a-Al2O3/a-InGaZnO4 interface with a nearby oxygen vacancy, 6.6 Å into the a-InGaZnO4 from interface 2; r2SCAN (remark: one site in one model; a metastable level in HSE06; the glass itself may hold the carrier; includes a wider rearrangement of the stack; the same calculation in HSE06 missed its lab check); E(+1/0) − EV, with EV of amorphous InGaZnO4: 1.40 eV
an O vacancy near the interface of amorphous SiO2 on amorphous InGaZnO4 (model 2), 1.7 Å into the amorphous SiO2 from interface 1; HISS (remark: one site in one model; includes a wider rearrangement of the stack; the same calculation in HSE06 missed its lab check); E(+2/0) − EV, with EV of amorphous InGaZnO4: 2.87 eV